Simulation summary

When ordered AlSe0.5S0.5 [P-6m2, No. 187] is calculated with PBE+D3(BJ) (remark: without LO-TO splitting), the highest-frequency Γ mode without LO–TO splitting is 483 cm^-1.

When Hf3 O8 Sn1 [P-4m2, No. 115] is calculated with r2SCAN0, the theoretical min. direct gap is 5.403 eV.